First-principles data

Crystal	Space group	Case	Theory	Remark	Result
amorphous In-Zn oxide (In:Zn = 1:2)	-	O atom (bonded to 2 In and 2 Zn; 3.47 Å from the defect) at an O vacancy (charge +2; the missing O was bonded to 2 In and 2 Zn; nearest metals Zn at 2.2 Å, In at 2.5 Å, In at 2.6 Å, Zn at 2.7 Å and Zn at 3.1 Å)	LAK on r2SCAN geometries	such values missed their lab check; a learned potential made the glass	C_Q(¹⁷O) -3.61 MHz
amorphous In-Ga-Zn oxide (In:Ga:Zn = 1:1:4)	-	Zn atom (bonded to 4 O; 3.36 Å from the defect) at an O vacancy (charge 0; the missing O was bonded to 1 Ga and 2 Zn; nearest metals Ga at 1.5 Å, Zn at 1.7 Å, Zn at 2.2 Å, Zn at 3.1 Å and Zn at 3.2 Å)	HSE06 on r2SCAN geometries	such values missed their lab check; a learned potential made the glass	⁶⁷Zn quadrupolar coupling constant C_Q 13.5 MHz
Zn+Ge co-substituted GaN in the zinc blende structure (cation site fractions: Zn 8.33%, Ge 8.33%)	-	σ = 0, single SQS configuration, Ga40Zn4Ge4N48	LDA	not checked against measurements	energy relative to the wurtzite phase -10.0 meV per formula unit
gaseous Co(SiHCl2)(acac)	-	acac: acetylacetonate	r2SCAN-D4//ωB97X-D3(BJ)	-	relative energy of the doublet state with respect to the quartet 5.5 kJ mol⁻¹
cubic HfC	Fm-3m	vacancy-mediated migration of rhodium, substitutional on the C site, paired with V_C	PBEsol on r2SCAN geometries	the same calculation in r2SCAN missed its lab check	extrinsic diffusion activation energy (fixed vacancy concentration) 2.70 eV
O on N's site with added H near the interface of Al2O3 on GaN(0001)	-	0.9 Å into the GaN from interface 1, the Ga face, (0001), of GaN against Al2O3	HSE06	one site in one model; this method missed its lab check	+2/0 CTL relative to the GaN VBM 2.61 eV
SiCl3I adsorbed on the NiSi (010) facet terminated by nickel and silicon (b axis shortest, c axis longest)	-	-	r2SCAN+rVV10//rev-vdW-DF2	the same calculation in rev-vdW-DF2 missed its lab check on binding energies	Gibbs free energy change on adsorption (harmonic) at 200 °C and 10 Pa 0.59 eV; Gibbs free energy change on adsorption (harmonic) at 300 °C and 10 Pa 0.85 eV; Gibbs free energy change on adsorption (harmonic) at 400 °C and 10 Pa 1.09 eV
reaction Ti(C6H6)2* → Ti(cyclo[CCHCHCHCHCH])(C6H6)* + H* on Si/Ti-terminated Ti5Si3(0001)	-	-	harmonic transition-state theory on optB88-vdW//rev-vdW-DF2	the same calculation in rev-vdW-DF2 missed its lab check on barriers; the program warned about an electronic state	log10(k_f/s⁻¹) at 200 °C 12.0; log10(k_f/s⁻¹) at 300 °C 12.2; log10(k_f/s⁻¹) at 400 °C 12.3; log10 of the reverse rate constant in s⁻¹ at 300 °C, per site at unit coverages -10.5; log10 of the reaction probability per gas-surface collision at 300 °C 0.0
amorphous InGaZnO_x (In/Ga/Zn molar ratio 3/2/1)	-	O atom (bonded to 2 In and 1 Ga; 2.79 Å from the defect) at an O vacancy holding two H (charge +2; as one H on metal and a hydroxyl; the missing O was bonded to 1 In, 1 Ga and 1 Zn; nearest metals Zn at 1.9 Å, Ga at 1.9 Å, In at 2.3 Å, Ga at 3.3 Å and In at 3.7 Å)	LAK on r2SCAN geometries	such values missed their lab check; a learned potential made the glass	C_Q(¹⁷O) 4.66 MHz
the gas-phase dissociative ionization e⁻ + InMe2(iPr-amd) → InMe(iPr-amd) + CH3⁺ + 2 e⁻	-	iPr-amd: N,N'-diisopropylacetamidinato	r2SCAN-D4//ωB97X-D3(BJ)	not checked against measurements	thermodynamic threshold energy at 0 K 12.66 eV
amorphous InGaZnO_x (In/Ga/Zn molar ratio 3/1/1)	-	O atom (bonded to 3 In and 1 Ga; 2.73 Å from the defect) (the lower in coupling of 2 such) at an O vacancy (charge +2; the missing O was bonded to 4 In; nearest metals In at 2.2 Å, In at 2.6 Å, In at 2.7 Å, In at 3.1 Å and In at 3.6 Å)	r2SCAN	such values missed their lab check; a learned potential made the glass	C_Q(¹⁷O) -2.73 MHz; η_Q 0.73
amorphous InGaZnO_x (In/Ga/Zn molar ratio 2/3/1)	-	In atom (bonded to 6 O; 3.09 Å from the defect) at interstitial H (charge -1; as H on metal; nearest metals In at 1.9 Å, In at 2.0 Å, Ga at 2.7 Å, In at 3.1 Å and Zn at 3.2 Å)	LAK on r2SCAN geometries	such values missed their lab check, which had only other elements; a learned potential made the glass; usually not the lowest form at this charge; includes a lasting rearrangement of the glass	¹¹⁵In quadrupole coupling C_Q (eQV_zz/h) -92 MHz
Ni(CH2CHCH2)2 adsorbed on Ni-terminated δ-Ni2Si(100) (axes b < a < c) precovered with 13.4 Si per nm²	-	1.05 nm² cell	RPBE//rev-vdW-DF2	the same calculation in rev-vdW-DF2 missed its lab check on clean surfaces; the surface itself rearranges	adsorbate binding energy (negative = attractive) -1.82 eV
P substituting for Mo at the metastable form of the coincidence interface of tetragonal MoSi2(110) with O-terminated α-quartz SiO2(0001)	-	one solute atom per 1.59 nm², matched at 9:7 surface cells, rotated by 19°, SiO2 strained by 4.4% and 4%	PBEsol	not checked against measurements; an idealized interface, with no sites tried inside the SiO2; the partner has distorted; the clean interface may be only metastable	E_seg,min (from a substitutional site in bulk MoSi2, negative if bound) -6.77 eV
surface reaction Al(C2H5)3Cl* + NiCl* ⟶ Al(C2H5)2Cl* + Ni(C2H5)Cl* on the Al-terminated NiAl(100) slab	-	-	RPBE//rev-vdW-DF2	the saddle is only one stage's, and another may be higher; DFT didn't follow the whole path	E_a relative to separately adsorbed reactants 0.76 eV
amorphous InGaZnO_x (In/Ga/Zn molar ratio 2/1/1)	-	O atom (neighbours Ga at 1.84 Å (which has 4 O), Ga at 1.90 Å (4 O), In at 2.14 Å (5 O); 2.1 Å from the defect) at an O vacancy (charge +2; the missing O was bonded to 1 In, 2 Ga and 1 Zn; nearest metals In at 1.9 Å, Ga at 2.2 Å, Zn at 2.2 Å, Ga at 2.3 Å and Zn at 2.9 Å), 1 eV broadening applied, energy calibrant: measured ZnO peak	r2SCAN with a full core hole	such values missed their lab check; a learned potential made the glass	oxygen K-edge XAS onset (0.25 Mb cross-section threshold) 531.78 eV; O K-edge absorption centroid position in the 528–548 eV window 538.74 eV; location of the 1st of 4 maxima in the O K-edge absorption cross-section 534.6 eV; energy of the 2nd of 4 peaks in the O K-edge XANES 537.4 eV; oxygen K-edge NEXAFS peak position (3rd peak out of 4) 539.1 eV; X-ray absorption peak energy E_p (O K edge, 4th of 4 peaks) 542.6 eV
H transfer to the surface (Nb(CH3)3Cl2* → Nb(CH2)(CH3)2Cl2* + H*) on the Si-terminated NbSi2(10-12) slab with a preadsorbed Cl layer of 7.8 atoms nm⁻²	-	slab area 1.53 × 10⁻¹⁴ cm² per cell	optB88-vdW//rev-vdW-DF2	the same calculation in rev-vdW-DF2 missed its lab check on clean surfaces' barriers; the layer has a lower arrangement that the search missed; the surface itself rearranges; the layer rearranges into a higher form than its reference, and a lower one may exist	transition-state energy referenced to the vapour-phase reactant 1.37 eV
MoI4* on B-precovered Mo(110), 23.2 B nm⁻²	-	slab area 1.12 × 10⁻¹⁴ cm² per cell	optB88-vdW//rev-vdW-DF2	the same calculation in rev-vdW-DF2 missed its lab check on clean surfaces	adsorbate binding energy (negative = attractive) -4.00 eV
hexagonal VN	P-6m2	rhodium interstitial migration	RPBE on r2SCAN geometries	not checked against measurements	E_m (3D) 0.87 eV; transition-state solution energy of Rh, highest saddle, vs. elemental bulk Rh 12.50 eV
layered hexagonal (held flat) Zn0.67Mg0.33O with Na on 8.33% of the cation sites and compensating vacancies on 4.17% of the O sites	-	stress-free, one quasi-random Zn28Mg16Na4O46 cell	r2SCAN+rVV10	-	effective number of nearest neighbors of O 4.6; mean O bond length 2.035 Å
Mo-site Mn at the symmetric tilt grain boundary with (114) boundary plane and [1-10] tilt axis in C11b MoSi2	-	one solute per 0.81 nm² of boundary area	RPBE	not checked against measurements	E_seg,min (from a substitutional site in bulk MoSi2, negative if bound) -0.68 eV
zinc blende GaAs	F-43m	V_As–Si_As complex, charge 0, C1 symmetry, local vibrational mode: the 2nd highest of 3	HSE06 at r2SCAN's lattice	-	harmonic wavenumber for a supercell of 64 lattice sites with single-k-point sampling 401 cm⁻¹
polar Pca2₁ phase of HfO2 with 6.25 cat.% La and compensating vacancies on 1.56% of O sites, the La filling adjacent cation planes perpendicular to b in turn	-	mechanically free, Hf30La2O63 cell, lowest of the unconstrained pathways found for reversing the polarization of 32 formula units	r2SCAN	not checked against measurements	ΔE_sw (switching barrier) 49.6 meV per formula unit
amorphous In-Zn oxide (In:Zn = 1:3)	-	O atom (bonded to 1 In and 3 Zn; to 1 In and 2 Zn without the defect; 2.74 Å from the defect) at an O vacancy (charge 0; the missing O was bonded to 4 Zn; nearest metals Zn at 1.6 Å, Zn at 1.8 Å, Zn at 1.9 Å, Zn at 2.1 Å and Zn at 3.5 Å)	r2SCAN	such values missed their lab check; a learned potential made the glass	C_Q(¹⁷O) 5.20 MHz; η_Q 0.69